{"formula": "isolated system of one neutral nickel atom and one neutral antimony atom", "case": "lowest electronic state found, classical scattering, repulsive part of the potential, vs. center-of-mass energy", "xc": "scalar-relativistic ωB97M-V", "remark": "not checked against measurements", "momentum transfer cross-section σmt at a collision energy of 100 eV [Å²]": 4.34, "momentum transfer cross-section σmt at a collision energy of 300 eV [Å²]": 2.79, "momentum transfer cross-section σmt at a collision energy of 1000 eV [Å²]": 1.51, "momentum transfer cross-section σmt at a collision energy of 3000 eV [Å²]": 0.805}